DFT results

[LAK on r2SCAN geometries] amorphous phase of InGaZnO4 (270 K/ps quench), O atom (neighbours Zn at 1.84 Å (which has 3 O), In at 2.09 Å (6 O), In at 2.11 Å (6 O); 3.0 Å from the defect) at an O vacancy (charge 0; the missing O was bonded to 1 In, 1 Ga and 2 Zn; nearest metals Ga at 1.7 Å, In at 1.8 Å, Zn at 2.5 Å, Zn at 2.6 Å and Ga at 3.4 Å) (remark: such values missed their lab check; a learned potential made the glass): C_Q (e²qQ/h) of ¹⁷O = 3.64 MHz, η_Q = 0.45
[LAK on r2SCAN geometries] amorphous In-Ga-O with In:Ga = 1:1, O atom (bonded to 2 In and 2 Ga; 3.54 Å from the defect) at an O vacancy holding one H (charge -1; as H on metal; the missing O was bonded to 3 In and 1 Ga; nearest metals In at 2.0 Å, Ga at 2.1 Å, In at 2.2 Å, In at 2.4 Å and Ga at 3.2 Å) (remark: such values missed their lab check; a learned potential made the glass; it may ionize in a larger cell; metals trap two of the electrons, and in HSE06 such forms are almost never as stable as charge +1): C_Q (e²qQ/h) of ¹⁷O = 3.39 MHz
[r2SCAN] amorphous 10:1:1 indium-gallium-zinc oxide, O atom (bonded to 3 In; 3.22 Å from the defect) at interstitial H (charge +1; as a hydroxyl; nearest metals In at 2.5 Å, In at 2.7 Å, Ga at 2.7 Å, In at 2.8 Å and In at 2.9 Å) (remark: such values missed their lab check; a learned potential made the glass; includes a lasting rearrangement of the glass): C_Q (e²qQ/h) of ¹⁷O = 4.44 MHz, η_Q = 0.59
[LAK on r2SCAN geometries] amorphous 2:2:1 indium-gallium-zinc oxide, O atom (bonded to 3 In and 1 Ga at 2.00 to 2.46 Å), sample 2, generated by quenching, no defect introduced (remark: such values missed their lab check; a learned potential made the glass): C_Q (e²qQ/h) of ¹⁷O = 2.82 MHz
[HSE06 on r2SCAN geometries] amorphous 1:3:2 indium-gallium-zinc oxide, O atom (bonded to 2 In and 1 Ga; 2.90 Å from the defect) at interstitial H (charge -1; as a hydroxyl; nearest metals Ga at 2.4 Å, In at 2.7 Å, In at 2.8 Å, Ga at 3.1 Å and Zn at 3.4 Å) (remark: such values missed their lab check; a learned potential made the glass; metals trap two of the electrons, and in HSE06 such forms are almost never as stable as charge +1): C_Q (e²qQ/h) of ¹⁷O = 5.78 MHz
[LAK on r2SCAN geometries] amorphous-phase In2O3, O atom (bonded to 4 In; 3.69 Å from the defect) at interstitial H (charge -1; as H on metal; nearest metals In at 1.9 Å, In at 1.9 Å, In at 2.7 Å, In at 2.7 Å and In at 3.4 Å) (remark: such values missed their lab check; a learned potential made the glass; usually not the lowest form at this charge; includes a lasting rearrangement of the glass): C_Q (e²qQ/h) of ¹⁷O = 2.76 MHz
[r2SCAN with semicore states] amorphous 1:1:2 indium-gallium-zinc oxide, O atom (bonded to 3 In and 1 Zn at 1.94 to 2.34 Å), sample 1, generated by quenching, no defect introduced (remark: such values missed their lab check; a learned potential made the glass): C_Q (e²qQ/h) of ¹⁷O = -2.80 MHz
[LAK on r2SCAN geometries] amorphous In-Ga oxide (In:Ga = 3:1), O atom (of a hydroxyl; neighbours In at 2.15 Å (which has 6 O), In at 2.19 Å (5 O); H at 0.972 Å; 0.97 Å from the defect) at interstitial H (charge -1; as a hydroxyl; nearest metals In at 2.6 Å, In at 2.6 Å, In at 3.2 Å, Ga at 3.2 Å and In at 3.3 Å) (remark: such values missed their lab check; a learned potential made the glass; it may ionize in a larger cell; metals trap two of the electrons, and in HSE06 such forms are almost never as stable as charge +1): C_Q (e²qQ/h) of ¹⁷O = -7.11 MHz, η_Q = 0.38
[LAK on r2SCAN geometries] amorphous-phase Ga2O3, O atom (bonded to 3 Ga; 3.51 Å from the defect) at interstitial H (charge -1; as a hydroxyl; nearest metals Ga at 2.4 Å, Ga at 2.4 Å, Ga at 2.8 Å, Ga at 3.2 Å and Ga at 3.4 Å) (remark: such values missed their lab check; a learned potential made the glass; metals trap two of the electrons, and in HSE06 such forms are almost never as stable as charge +1; includes a lasting rearrangement of the glass): C_Q (e²qQ/h) of ¹⁷O = 3.95 MHz
[r2SCAN] amorphous In-Zn-O with In:Zn = 1:5, O atom (bonded to 4 Zn; 3.20 Å from the defect) at interstitial H (charge +1; as a hydroxyl; nearest metals Zn at 2.4 Å, Zn at 2.5 Å, Zn at 2.6 Å, Zn at 2.6 Å and Zn at 2.7 Å) (remark: such values missed their lab check; a learned potential made the glass; includes a lasting rearrangement of the glass; the sign means little, as η is near 1): C_Q (e²qQ/h) of ¹⁷O = -2.02 MHz, η_Q = 0.94
[r2SCAN] amorphous In-Zn oxide (In:Zn = 1:1), O atom (bonded to 4 In; 3.62 Å from the defect) at interstitial H (charge -1; as a hydroxyl; nearest metals Zn at 2.0 Å, In at 2.4 Å, In at 2.7 Å, In at 2.7 Å and In at 3.0 Å) (remark: such values missed their lab check; a learned potential made the glass; metals trap two of the electrons, and in HSE06 such forms are almost never as stable as charge +1; the sign means little, as η is near 1): C_Q (e²qQ/h) of ¹⁷O = 2.74 MHz, η_Q = 0.97
[LAK on r2SCAN geometries] amorphous In-Ga-Zn oxide (In:Ga:Zn = 4:2:3), O atom (bonded to 2 In and 2 Zn; 3.50 Å from the defect) at interstitial H (charge +1; as a hydroxyl; nearest metals Zn at 2.2 Å, Zn at 2.6 Å, In at 2.6 Å, In at 2.7 Å and In at 2.8 Å) (remark: such values missed their lab check; a learned potential made the glass): C_Q (e²qQ/h) of ¹⁷O = 1.36 MHz
[LAK on r2SCAN geometries] amorphous Ga-Zn-O with Ga:Zn = 1:5, O atom (bonded to 2 Ga and 1 Zn; 2.74 Å from the defect) at an O vacancy (charge 0; the missing O was bonded to 1 Ga and 2 Zn; nearest metals Ga at 1.6 Å, Zn at 1.6 Å, Zn at 1.7 Å, Zn at 3.2 Å and Ga at 3.3 Å) (remark: such values missed their lab check; a learned potential made the glass): C_Q (e²qQ/h) of ¹⁷O = 5.20 MHz
[r2SCAN] amorphous In-Ga-Zn oxide (In:Ga:Zn = 1:2:1), O atom (bonded to 2 In and 2 Ga; 3.66 Å from the defect) at an O vacancy holding one H (charge +1; as H on metal; the missing O was bonded to 1 In, 2 Ga and 1 Zn; nearest metals Ga at 1.8 Å, In at 2.0 Å, Ga at 2.5 Å, Zn at 2.6 Å and Ga at 3.7 Å) (remark: such values missed their lab check; a learned potential made the glass): C_Q (e²qQ/h) of ¹⁷O = 2.27 MHz, η_Q = 0.86
[r2SCAN with semicore states] amorphous 3:1:2 indium-gallium-zinc oxide, O atom (bonded to 1 In, 1 Ga and 1 Zn at 1.83 to 2.30 Å), sample 6, generated by quenching, no defect introduced (remark: such values missed their lab check; a learned potential made the glass): C_Q (e²qQ/h) of ¹⁷O = 2.73 MHz
[LAK on r2SCAN geometries] amorphous 2:1:1 indium-gallium-zinc oxide, O atom (bonded to 1 In, 1 Ga and 1 Zn; 4.00 Å from the defect) at interstitial H (charge -1; as a hydroxyl; nearest metals Ga at 2.4 Å, In at 2.5 Å, In at 2.6 Å, Zn at 2.7 Å and In at 3.0 Å) (remark: such values missed their lab check; a learned potential made the glass; it may ionize in a larger cell; metals trap two of the electrons, and in HSE06 such forms are almost never as stable as charge +1; the sign means little, as η is near 1): C_Q (e²qQ/h) of ¹⁷O = -4.48 MHz